First-principles data

formula, system, functional, remark, "core-level Rh 3d5/2 binding energy (from the Fermi level, calibrated to one measured line) [eV]", core-level Rh 3d5/2 binding-energy shift (relative to the substrate's own line) [eV]
clean (111) surface of rhodium, "surface Rh atom (bonded to H and 9 Rh, and to Si of the adsorbate; 0.1 Å above the adsorbate-free surface's top heavy atom; one of 3 alike) beside reacted SiH3(NiPr2) (split into C6H14NSi (on Rh) and 3 × H (on Rh)), coverage 1.01 per nm²", PBEsol ΔSCF on r2SCAN+rVV10 geometries, "its lab check passed, but had no case like this; other products may be lower", 306.96, -0.26